formula	space group	system	theory	remark	result
Sc4InGeC2	P-6m2	V_C^{0} defect, 32-atom cell, μ_i = μ_i(pure element)	r²SCAN+SOC	doubtful: it includes the strain energy of another functional's geometry	formation energy 1.73 eV
ScPb2	P21/m	-	DFT (PBEsol)	-	volume 25.3 Å³/atom
AlS	Fm-3m	-	r2SCAN meta-GGA	-	density of states within about 0.4 eV of the Fermi level 0.361 states/eV per atom
GaAl2PAs2	Immm	-	DFT (PBEsol)	-	volume 17.6 Å³/atom
yttrium iridium selenide (Y4IrSe3)	Cmmm	-	r2SCAN meta-GGA	-	lattice constant a 8.326 Å; lattice constant b 11.68 Å; lattice constant c 4.031 Å; density 6.646 g/cm³; mean distance to the nearest neighbour 2.835 Å; mean distance from Ir to its 6 nearest neighbours 2.765 Å
θ-Al2O3	-	Rh_Al defect (6-fold site), on 1 of 24 sublattice sites	SG4	-	substitution energy 6.16 eV
Hf3ZrN4O2	Amm2	-	HSE06 hybrid DFT	-	volume 17.2 Å³/atom
Cu4ZnCdGe2Te8	C2	-	HSE06 hybrid DFT	-	theoretical band gap 0.44 eV
chalcopyrite CdSnAs2	I-42d	Zn substituting for Cd, 1 in 8	r2SCAN meta-GGA	-	theoretical gap between filled and empty levels 0.000 eV
cesium vanadium fluoride (Cs2VF4)	I4/mmm	(1 0 0) slab, 8.5 Å thick	r²SCAN+D3(BJ)-ATM	not the ground state	largest spin moment on one atom 2.419 μB
Sr2PtNiO6	R-3	-	DFT-LDA	-	density of states within about 0.2 eV of the Fermi level 0.605 states/eV per atom
Ti6C2O	P4_2/mnm	-	r2SCAN meta-GGA	-	formation energy -1.22 eV/atom
Cd7HgSe7Te	Cm	H_i^{0} defect, 32-atom cell, μ_i = μ_i(pure element)	DFT-LDA	doubtful: it includes the strain energy of another functional's geometry	formation energy 1.10 eV
intermetallic BaCaZnIn	F-43m	-	r2SCAN meta-GGA	without LO-TO splitting	highest zone-center phonon frequency 132 cm-1
Mo2Rh3Co3	P-6m2	Au substituting for Co, 1 in 9	r2SCAN meta-GGA	-	substitution energy 0.46 eV
Hf3C2Si	P6_3/mmc	-	r²SCAN+D3(BJ)	-	density of states within about 0.4 eV of the Fermi level 0.257 states/eV per atom
barium aluminum tantalum oxide (Ba2AlTaO6)	Fm-3m	Ta_Al^{0} defect, cell size N_atoms = 40	r2SCAN meta-GGA	-	mean outward shift of the defect site's first shell of neighbours 0.027 Å; largest shift of a host atom 0.038 Å
intermetallic Hf2Ni2Au (1 0 0)	P4/mbm	6.9 Å thick	DFT (PBEsol)	-	density of states within about 0.2 eV of the Fermi level 0.665 states/eV per atom
intermetallic FeRh5Ga4 (1 0 1)	P4/mmm	11.7 Å thick	HSE06 hybrid DFT	-	theoretical band gap 0.00 eV
NiCu7Zn4	P-1	neutral Cu vacancy (next to 6 Cu and 6 Zn), 24-atom cell, from the pure elements	r2SCAN meta-GGA	-	formation energy 0.76 eV
hafnium zirconium nitride (HfZr4N5)	I4/mmm	Nb_Zr defect (site 2 of 2), doped with 25% niobium	DFT-LDA	doubtful: the average over energy may be far from the value at the Fermi level itself, and can even change the other way	density of states within about 0.4 eV of the Fermi level 0.330 states/eV per atom
1T-TiTe2	P-3m1	sheet, 1-layer	PET-OMat-S (machine-learned potential)	doubtful: it includes the strain energy of another functional's geometry	formation energy -0.71 eV/atom
yttrium hafnium oxide (Y4Hf3O12)	P-1	-	SevenNet-l3i5+D3(BJ) (machine-learned potential)	-	bulk modulus 167 GPa
Chevrel-phase UMo6S8	-	-	SOGGA	-	density of states within about 0.4 eV of the Fermi level 0.514 states/eV per atom; spin polarisation near the Fermi level 78.61 %; largest spin moment on one atom 2.121 μB
intermetallic W3Mo3Al2	R32	Al_Mo^{0} defect, cell size N_atoms = 32	r2SCAN meta-GGA	-	density of states within about 0.4 eV of the Fermi level 0.424 states/eV per atom
intermetallic Nb2MoRu9	P4/mmm	-	r²SCAN+D3(BJ)	-	density of states within about 0.4 eV of the Fermi level 1.006 states/eV per atom
intermetallic IrAl2 (10-10)	P-62m	6.1 Å thick	DFT (PBEsol)	-	surface energy 1.99 J/m2
Ga3Al2SbN3As3 (10-10)	P31m	10.3 Å thick	r2SCAN meta-GGA	-	ionization energy 4.78 eV
rubidium silver chloride (Rb2AgCl7)	C2/m	V_Ag^{0} defect, 40-atom cell, μ_i = μ_i(pure element)	r²SCAN+rVV10	-	formation energy 2.61 eV
Cd2ZnS3	P63mc	Hg substituting for Zn, 1 in 6	r2SCAN meta-GGA	-	lattice constant a 4.055 Å; lattice constant c 20.04 Å; mean distance from the doped site to its 4 nearest neighbours 2.599 Å; change in volume per atom 1.519 %
orthorhombic TlO4Cl (0 0 1)	-	3.7 Å thick	HSE06 hybrid DFT	-	electron affinity 2.47 eV
PbMn2I6	C2/m	sheet, 1 layer	rVV10	-	ionization energy 5.71 eV